Simulation summary

[r2SCAN] orthorhombic Ba3Ga4Zn (Pmmn): absorptive part of the interband relative permittivity at 0.5 eV = 22, absorptive part of the interband relative permittivity at 0.75 eV = 17, absorptive part of the interband relative permittivity at 1 eV = 17, absorptive part of the interband relative permittivity at 1.25 eV = 21, absorptive part of the interband relative permittivity at 1.5 eV = 20, absorptive part of the interband relative permittivity at 2 eV = 19
[r2SCAN] Eu(OH)Cl (P63mc): magnitude of the O quadrupole coupling constant = 7.57 MHz, highest nuclear quadrupole resonance frequency of oxygen = 2.27 MHz, Vzz(H) = 4.36 ×10²¹ V/m², electric field gradient asymmetry η at the hydrogen nucleus = 0.00, magnitude of the H quadrupole coupling constant = 0.301 MHz, highest nuclear quadrupole resonance frequency of hydrogen = 0.226 MHz